Computed values

formula	symmetry	system	functional	remark	result
BaCaHN	P6$_3$mc	+2.4% uniaxial strain parallel to [0001]	PBEsol	-	volume 19.0 Å³ per atom
AuBiEu	P6$_3$/mmc	with the lattice vectors of EuCuBi	PBEsol+SOC	-	largest spin moment on one atom 6.543 μB; largest orbital moment on one atom, in size 0.301 μB
NbWCo4	F-43m	-	MACE-MPA-0 (machine-learned potential)	without LO-TO splitting	highest zone-center phonon 325 cm⁻¹
RhNiZnGa	F-43m	+1.2% biaxial strain in the (110) plane	MACE-MPA-0 (machine-learned potential)	-	energy relative to the unstrained cell 2.894 meV/atom; mean in-plane stress, positive in tension 2.848 GPa
BaO$_6$PbScTi	F$\bar{4}$3m	-	MS-B86bl	doubtful	formation energy -2.47 eV per atom
RhZn$_7$	Fm$\bar{3}$m	with the lattice vectors of RhPd$_7$	SG4	-	shear modulus (Hill average) 34.37 GPa; Young's modulus (Hill average) 91.78 GPa; elastic constant C11 114.3 GPa; elastic constant C12 81.99 GPa; elastic constant C44 56.69 GPa; Poisson's ratio (Hill average) 0.335
CoTeY$_3$	P2$_1$/m	+1.5% shear, axes [010] and [100]	r²SCAN	-	calculated band gap 0.00 eV
CaCl$_6$KNaSr	R3	with the lattice vectors of KNaSrCaBr$_6$	HSE06	-	calculated band gap 6.20 eV
Co3Si	P63/mmc	-3% uniaxial strain along [1-100]	PBEsol	-	volume 10.0 Å³ per atom
Mo$_2$Si$_4$TaTi	Pmm2	-	r²SCAN	-	volume 14.9 Å³ per atom
Fe3Pt8	C2/m	-	SevenNet-l3i5 (machine-learned potential)	-	lowest optical phonon at the zone centre (negative if imaginary) 32.68 cm⁻¹
B$_3$In$_2$P$_4$Sb	Cm	-	r²SCAN	-	volume 17.6 Å³ per atom